InPd3Sn2 (Cmcm) by r²SCAN => energy of formation -0.5 eV per atom
ordered InGaSe2.5Te0.5 (Cm) by r²SCAN+D3(BJ) => energy of formation -0.6 eV per atom
AgLaZn2 (Fm-3m) by PBEsol => energy of formation -0.3 eV per atom
AlCaGaMg5 (C2/c) by PET-OMat-S (machine-learned potential) => energy of formation -0.1 eV per atom